{"compound": "amorphous 18.3Ta₂O₅·36.7TiO₂·20.1SiO₂·24.9TeO₂", "method": "r²SCAN with HSE06's shift", "remark": "a learned potential made the glass", "calculated Eg (Tauc) [eV]": 4.18, "real part of the refractive index at 633 nm": 2.059}
{"compound": "amorphous 50ZrO₂·30PbO·20TiO₂", "method": "r²SCAN+rVV10", "remark": "a learned potential made the glass", "volumetric mass density [g/cm³]": 6.064, "Young's modulus E [GPa]": 77.2, "average coordination number of the cations": 5.77, "average bond length [Å]": 2.187, "formation energy per atom [eV per atom]": -3.03}
{"compound": "a-Al₀.₅Si₀.₅O₁.₅₉₇N₀.₁₀₂", "method": "r²SCAN", "remark": "a learned potential made the glass", "static relative permittivity εr": 6.21}
{"compound": "a-Ga₂₈As₂₂Sb₅Se₄₅", "method": "r²SCAN+rVV10", "remark": "a learned potential made the glass", "volumetric mass density [g/cm³]": 4.873, "Young's modulus E [GPa]": 34.9, "⟨CN⟩": 3.13, "average bond length [Å]": 2.480, "formation energy per atom [eV per atom]": -0.371}
{"compound": "a-Ge₂₅Te₆₀S₁₅", "method": "r²SCAN+rVV10", "remark": "a learned potential made the glass", "volumetric mass density [g/cm³]": 4.960, "Young's modulus E [GPa]": 19.8, "⟨CN⟩": 2.56, "average bond length [Å]": 2.582, "formation energy per atom [eV per atom]": -0.0118}
{"compound": "amorphous 55TiO₂·45BaO", "method": "r²SCAN with HSE06's shift", "remark": "a learned potential made the glass", "calculated Eg (Tauc) [eV]": 4.69, "real part of the refractive index at 633 nm": 1.976}
{"compound": "a-As₅Te₁₀Se₈₅", "method": "r²SCAN with HSE06's shift", "remark": "a learned potential made the glass", "real part of the refractive index at 1550 nm": 2.864}
{"compound": "a-Si₀.₄₅La₀.₃₆Al₀.₁₉O₁.₂₅₅N₀.₃₁₄", "method": "r²SCAN", "remark": "a learned potential made the glass", "formation energy per atom [eV per atom]": -2.886}
{"compound": "amorphous 57.4Al₂O₃·23MgO·6.6B₂O₃·13.1SiO₂", "method": "r²SCAN with HSE06's shift", "remark": "a learned potential made the glass", "calculated Eg (Tauc) [eV]": 5.55, "real part of the refractive index at 633 nm": 1.643}
{"compound": "amorphous Si57K30B13 oxide", "method": "r²SCAN", "remark": "a learned potential made the glass", "static relative permittivity εr": 5.49}
{"compound": "a-Ga₁₀As₄₀Te₅Se₄₅", "method": "a learned potential", "volumetric mass density [g/cm³]": 4.519, "total atomic number density [atoms/nm³]": 34.51, "⟨r⟩": 2.679}
{"compound": "a-Ge₁₄Te₃₆Se₅₀", "method": "r²SCAN", "remark": "a learned potential made the glass", "static relative permittivity εr": 12.2}
{"compound": "a-Si₀.₆Al₀.₄O₀.₉₃₈N₀.₅₇₅", "method": "r²SCAN+rVV10", "remark": "a learned potential made the glass", "volumetric mass density [g/cm³]": 2.913, "Young's modulus E [GPa]": 155, "average coordination number of the cations": 4.14, "average bond length [Å]": 1.747, "formation energy per atom [eV per atom]": -2.27}
{"compound": "amorphous Ti50La44Hf6 oxide", "method": "r²SCAN with HSE06's shift", "remark": "a learned potential made the glass", "calculated Eg (Tauc) [eV]": 4.57, "real part of the refractive index at 633 nm": 2.149}
{"compound": "amorphous Si64Ge27Y9 oxide", "method": "r²SCAN with HSE06's shift", "remark": "a learned potential made the glass", "calculated Eg (Tauc) [eV]": 5.90, "real part of the refractive index at 633 nm": 1.577}
{"compound": "a-Ga₁₂Si₁₅S₇₃", "method": "a learned potential", "volumetric mass density [g/cm³]": 2.096, "total atomic number density [atoms/nm³]": 35.08, "⟨r⟩": 2.585}
{"compound": "amorphous 73.3ZnO·11.1In₂O₃·15.6SiO₂", "method": "r²SCAN", "remark": "a learned potential made the glass", "static relative permittivity εr": 12.1}
{"compound": "amorphous 44.9La₂O₃·37.7TiO₂·17.4SrO", "method": "r²SCAN", "remark": "a learned potential made the glass", "static relative permittivity εr": 22.7}
{"compound": "amorphous Ge35Ga15Si10S40", "method": "HSE06", "remark": "a learned potential made the glass", "calculated band gap excluding tail states [eV]": 1.82}
{"compound": "a-Si₀.₅₉₅Al₀.₄₀₅O₀.₈₉₉N₀.₅₉₉", "method": "HSE06", "remark": "a learned potential made the glass", "calculated bandgap energy with band tails included [eV]": 4.47}
{"compound": "amorphous Bi50Ta34Zr16 oxide", "method": "r²SCAN with HSE06's shift", "remark": "a learned potential made the glass", "calculated Eg (Tauc) [eV]": 3.62, "real part of the refractive index at 633 nm": 2.271}
{"compound": "amorphous Co₇₃Fe₁₅B₁₂ alloy", "method": "r²SCAN", "remark": "a learned potential made the glass", "volumetric mass density [g/cm³]": 8.353, "⟨CN⟩": 12.2, "average bond length [Å]": 2.463, "formation energy per atom [eV per atom]": 0.0582}
{"compound": "amorphous 35.1Ga₂O₃·37.8GeO₂·27SiO₂", "method": "r²SCAN", "remark": "a learned potential made the glass", "static relative permittivity εr": 8.38}
{"compound": "amorphous 59.1SiO₂·13.6La₂O₃·19.3TiO₂·8CaO", "method": "r²SCAN+rVV10", "remark": "a learned potential made the glass", "volumetric mass density [g/cm³]": 3.721, "Young's modulus E [GPa]": 70.0, "average coordination number of the cations": 5.06, "average bond length [Å]": 2.031, "formation energy per atom [eV per atom]": -3.27}